First-principles data

1. TiTaNbCo9 (Amm2), neutral cobalt-site vacancy (next to 8 Co, 1 Nb, 1 Ta and 2 Ti), 24-atom cell: DFT-r2SCAN density of states within about 0.4 eV of the Fermi level 1.043 states/eV per atom
2. Sc2BiTe (R-3m), neutral tellurium-site vacancy, 28-atom cell: DFT-PBEsol density of states within about 0.4 eV of the Fermi level 0.572 states/eV per atom
3. Ru5CuAl6 (Immm): v2-sregTM density of states within about 0.4 eV of the Fermi level 0.518 states/eV per atom
4. TiWB2 (Amm2), neutral boron-site vacancy (site 1 of 2), 28-atom cell: DFT-HSE06 density of states within about 0.4 eV of the Fermi level 0.223 states/eV per atom
5. PtAgF6 (R-3), neutral Pt-on-Ag antisite, 32-atom cell: DFT-PBEsol density of states within about 0.4 eV of the Fermi level 0.652 states/eV per atom
6. ZrPdPtSi2 (I-4m2): DFT-r2SCAN density of states within about 0.4 eV of the Fermi level 0.506 states/eV per atom, energy of mixing from ZrPt2Si2 and ZrPd2Si2 in the I4/mmm structure -15.72 meV/atom
7. Ni3CuAl4 (Im-3m), Cd substituting for Al, 1 in 16: HISS density of states within about 0.4 eV of the Fermi level 0.247 states/eV per atom
8. Sc2Se (Pnma): DFT (LDA) density of states within about 0.4 eV of the Fermi level 0.960 states/eV per atom
9. BaFeSi3 (I4mm), neutral silicon-site vacancy (5-fold site), 25-atom cell: DFT-r2SCAN density of states within about 0.4 eV of the Fermi level 0.545 states/eV per atom, spin polarisation near the Fermi level -40.06 %, net spin moment of the cell 8.772 μB, largest spin moment on one atom 2.221 μB
10. CsCoS2 (Immm), Sb substituting for S (site 1 of 2), 1 in 16: DFT-HSE06 (remark: doubtful: the cell isn't fully relaxed) density of states within about 0.4 eV of the Fermi level 0.020 states/eV per atom, net spin moment of the cell 27 μB, largest spin moment on one atom 2.752 μB
11. MnRu2Sb (Fm-3m), chromium at the manganese position, 1 in 8: DFT-PBEsol density of states within about 0.4 eV of the Fermi level 0.545 states/eV per atom, spin polarisation near the Fermi level 89.53 %, net spin moment of the cell 31.09 μB, largest spin moment on one atom 3.544 μB
12. Fe4CoPtNi2 (Pmm2), Cu substituting for Fe (next to 4 Co, 4 Fe, 2 Ni and 2 Pt), 1 in 16: vdW-DF (remark: doubtful: the cells may differ in a second way, such as a distortion that only some of them made, so their differences needn't come from the stated change) density of states within about 0.4 eV of the Fermi level 0.860 states/eV per atom, spin polarisation near the Fermi level -56.98 %
13. Co2FeAl (Fm-3m), Li substituting for Fe, 1 in 8: DFT (LDA) density of states within about 0.4 eV of the Fermi level 0.607 states/eV per atom, spin polarisation near the Fermi level -16.87 %, net spin moment of the cell 32.6 μB, largest spin moment on one atom 2.636 μB
14. VIr2 (I4_1/amd): DFT (LDA) density of states within about 0.4 eV of the Fermi level 0.863 states/eV per atom, largest spin moment on one atom 0.004 μB
15. Mg4Bi3 (I-43d), silver at the magnesium position, 6.25% Ag: r2SCAN+SOC density of states within about 0.4 eV of the Fermi level 0.407 states/eV per atom
16. B8 AlAs: DFT (LDA) (remark: doubtful) density of states within about 0.4 eV of the Fermi level 0.276 states/eV per atom
17. TiSi2 (P3212): r2SCAN+SOC density of states within about 0.4 eV of the Fermi level 0.381 states/eV per atom
18. Ag7Cu (Fm-3m), neutral nitrogen at an interstitial site, 32-atom cell: DFT-r2SCAN density of states within about 0.4 eV of the Fermi level 0.303 states/eV per atom
19. 4H(b)-TaSe2, silicon at the selenium position (site 1 of 2), 1 in 24: r2SCAN+rVV10 density of states within about 0.4 eV of the Fermi level 0.507 states/eV per atom
20. Hf4Ta4MnRu7 (P-43m): DFT-r2SCAN density of states within about 0.4 eV of the Fermi level 0.718 states/eV per atom, energy of mixing from HfTaMn2 and HfTaRu2 in the Fm-3m structure -27.15 meV/atom
21. NiAgAl2 (P4/mmm): OFR2 density of states within about 0.4 eV of the Fermi level 0.275 states/eV per atom
22. TaWMo2N4 (C2), neutral N vacancy (next to 3 Mo, 1 Ta and 2 W), 24-atom cell: optB88-vdW density of states within about 0.4 eV of the Fermi level 0.406 states/eV per atom
23. Y3Co7Si2 (C2/m): DFT-PBEsol (remark: doubtful: it relaxed to a cell whose proportions differ from the given one's by over 8%) density of states within about 0.4 eV of the Fermi level 0.996 states/eV per atom, spin polarisation near the Fermi level -21.82 %, largest spin moment on one atom 1.142 μB
24. Ni10HgAu (C2/m): DFT-HSE06 (remark: doubtful: the cell isn't fully relaxed) density of states within about 0.4 eV of the Fermi level 0.315 states/eV per atom, spin polarisation near the Fermi level -27.23 %, largest spin moment on one atom 1.011 μB, energy of mixing from Ni5Au and Ni5Hg in the Cmmm structure -2.719 meV/atom
25. B2 CoGa (Pm-3m), calcium at the gallium position, 25% Ca: MS2 density of states within about 0.4 eV of the Fermi level 0.368 states/eV per atom
26. Ba2AgGa4Ge3 (C222), thallium at the gallium position (site 1 of 3), 1 in 12: DFT-HSE06 density of states within about 0.4 eV of the Fermi level 0.290 states/eV per atom
27. Pt10Se15STe4 (P1): DFT (LDA) density of states within about 0.4 eV of the Fermi level 0.306 states/eV per atom
28. La2Cu4Ga3Sn (C222), Si substituting for Ga (5-fold site), 1 in 9: DFT-HSE06 density of states within about 0.4 eV of the Fermi level 0.405 states/eV per atom
29. BaInTeO6 (P312), neutral oxygen-site vacancy, 27-atom cell: DFT (LDA) density of states within about 0.4 eV of the Fermi level 0.571 states/eV per atom
30. LaRuGe3 (I4mm), neutral germanium-site vacancy (5-fold site), 25-atom cell: DFT-r2SCAN density of states within about 0.4 eV of the Fermi level 0.459 states/eV per atom
31. CrB-type MnB, scandium at the manganese position, 1 in 12: DFT-HSE06 density of states within about 0.4 eV of the Fermi level 0.318 states/eV per atom, spin polarisation near the Fermi level -15.79 %, net spin moment of the cell 34.73 μB, largest spin moment on one atom 3.498 μB
32. CuPSe (Pnma), nickel at the copper position, 1 in 8: r2SCAN-L density of states within about 0.4 eV of the Fermi level 0.284 states/eV per atom